Simulation summary

1. clean W(110) surface, Si2Cl6 adsorbed, 1.13 nm² supercell: optB88-vdW//r²SCAN+rVV10 (remark: not checked against measurements; a lower, reacted state exists) adsorption energy for molecular (undissociated) adsorption, negative if favorable -0.69 eV